## layered hexagonal (held flat) AlN with Zn on 8.33% of the cation sites and Zr on 8.33% of the cation sites, stress-free, one quasi-random Al40Zn4Zr4N48 cell
DFT-r2SCAN results
remark: the same calculation in HSE06 missed its lab check
calculated band gap E_g (counting any defect levels): 2.41 eV

## perovskite-phase BaTiO3 with Hf occupying 2 of the Ti sites in 8 formula units, Cm (No. 8), one SQS, σ_ij = 0
HSE06 on r²SCAN+rVV10 geometries results
remark: not checked against measurements
calculated band gap E_g: 3.99 eV

## Mg and Hf co-doped wurtzite GaN (8.33% and 8.33% of cation sites, respectively), σ = 0, single SQS configuration, Ga40Mg4Hf4N48
DFT-HSE06 results
remark: this method missed its lab check
calculated band gap E_g (counting any defect levels): 3.09 eV

## polar orthorhombic (Pca21) Hf0.5Zr0.5O2 with Ga on 6.25% of the cation sites and compensating vacancies on 1.56% of the O sites, (111) film at +2% biaxial strain, one quasi-random Hf15Zr15Ga2O63 cell, uniform polarization reversal with oxygen crossing the cation planes, through Pbcm
HSE06 on r²SCAN+rVV10 geometries results
calculated band gap E_g (at the transition state): 4.88 eV

## AlN (wurtzite), Gd content 8.33% of cation sites, (0001) film with ε_xx = ε_yy = -3% in the film plane, one Al44Gd4N48 SQS supercell, all dipoles reversed together via the layered hexagonal structure
HSE06 on r²SCAN+rVV10 geometries results
remark: 4f levels left out
calculated band gap E_g (at the transition state): 3.40 eV

## 180°-twisted HfSe2 bilayer with AbC AcB stacking, layers pressed together at 2 GPa, registry given from bottom to top, anions as capital letters
HSE06 on r²SCAN+rVV10 geometries results
remark: not checked against measurements
calculated band gap E_g: 1.22 eV

## GaN (wurtzite), La content 33.3% of cation sites, (0001) film, biaxial strain ε = +1%, one quasi-random cation arrangement in a Ga32La16N48 cell
r²SCAN+rVV10 results
remark: the same calculation in HSE06 missed its lab check
calculated band gap E_g (counting any defect levels): 1.48 eV

## Al0.83Sc0.17N:In (12.5 cat%), layered hexagonal structure with the layers fixed flat, σ = 0, single SQS configuration, Al34Sc8In6N48
DFT-r2SCAN results
remark: the same calculation in HSE06 missed its lab check
calculated band gap E_g (counting any defect levels): 2.64 eV

## bismuth-doped tetragonal Hf0.5Zr0.5O2 (space group P42/nmc) with Bi on 18.8% of its cation sites and compensating vacancies on 4.69% of its O sites, σ = 0, single SQS configuration, Hf13Zr13Bi6O61
HSE06 on r²SCAN+rVV10 geometries results
remark: not checked against measurements; the tetragonal cell is distorted, and is tetragonal only on average
calculated band gap E_g (counting any defect levels): 4.63 eV

## defect pyrochlore CaSnO3, stress-free, space group Fd-3m
HSE06 on r²SCAN+rVV10 geometries results
remark: not checked against measurements; the defect-pyrochlore cell's phonons weren't tested
calculated band gap E_g: 1.53 eV

## AbA CbC-stacked heterobilayer of Janus H-WSTe (S-W-Te from bottom to top) on WSe2, site order bottom to top, uppercase = anion, coherently strained layers
DFT (LDA) results
remark: not checked against measurements
calculated band gap E_g: 0.53 eV

## rock salt Al0.67Sc0.33N with Lu on 8.33% of the cation sites, stress-free, one quasi-random Al28Sc16Lu4N48 cell
HSE06 on r²SCAN+rVV10 geometries results
remark: this method missed its lab check
calculated band gap E_g (counting any defect levels): 2.09 eV